Calculated properties

Calculations on the Cs₂SeBr₆ (111) surface [Fm3̄m] (18.5 Å film) with PBEsol yield a surface energy γ of 0.07 J/m2.

With PET-MAD-S 1.6 (machine-learned potential), we obtain for the Ca-Cd-Zn compound CaCdZn [Ima2] a compression modulus of 43 GPa.

Calculations on the Fe-Mn-Co-Pt compound Fe₄MnCo₂Pt [P4/mmm] with PET-OMat-S (machine-learned potential) yield a compression modulus of 194 GPa.

With PBEsol, we obtain for B substituting for Si (site 2 of 4) in SiO2 [P1] (1 in 8) a lattice parameter a of 4.831 Å, a lattice parameter b of 6.762 Å, a cell length c of 7.033 Å, an avg. dopant–NN distance (4 neighbors) of 1.463 Å and a change in average atomic volume of -7.707 %.

With MEAM (force field), we obtain for the omega-phase Ti (112̄0) surface (11.3 Å film) a surface energy γ of 2.17 J/m2. Experiment gives Ti (phase not stated) a mean surface energy of 1.7 J/m² (high temperature, printed temperature unit doubtful).

Calculations on ordered Pb₃Sn₂Se₀.₅S₁.₅Te₃ [C2] with LDA yield an average volume per atom of 28.7 Å³/atom.

With RPBE, we obtain for a V_K⁰ center (10-fold site) in K₂BaSi₄ (potassium barium silicide) [Ima2] (28-atom cell, from the pure elements) (remark: doubtful: it includes the strain energy of another functional's geometry) an E_f of 0.88 eV.

With LDA (VWN), we obtain for a Ge_Si center in α-Pt₂Si (1 in 8) a density of states N(E) averaged over approximately EF ± 0.4 eV of 0.265 states/eV per atom.

With PBE, we obtain for the ordered Cd₀.₅Hg₀.₅Se (112̄0) surface [P3m1] (6.6 Å film) an ionization potential of 5.70 eV.

Calculations on the Rh-Co-Al compound RhCoAl₂ [P4/mmm] with PBEsol yield a total magnetic moment per atom of 0.03 μ_B/atom.

Calculations on ordered Hg₀.₅Zn₀.₅S [R3m] with PBE yield a lattice parameter a of 4.027 Å and a cell length c of 40.05 Å.

With PBEsol, we obtain for the (010) face of TaIrSi (tantalum iridium silicide) [Pnma] (3.8 Å film) a surface energy γ of 2.79 J/m2.

With PBE, we obtain for the Hg₃O₂Cl₂ (010) surface [P2₁/c] (10.6 Å film) (remark: doubtful: the cells may differ in a second way, such as a distortion that only some of them made, so their differences needn't come from the stated change) a theoretical smallest valence-to-conduction band gap at the same k-point of 1.817 eV.

With PBE, we obtain for Ca₂CdGe (calcium cadmium germanide) [Fmmm] a formation energy of -0.46 eV/atom.

With r2SCAN, we obtain for a Sᵢ⁰ center in Co₃S₄ (cobalt sulfide) [I4₁/amd] (28-atom cell) a density of states N(E) averaged over approximately EF ± 0.4 eV of 0.476 states/eV per atom.

With rev-vdW-DF2, we obtain for a sheet of SnPtS4 [P2/m] (1 layer) a formation energy of -0.42 eV/atom.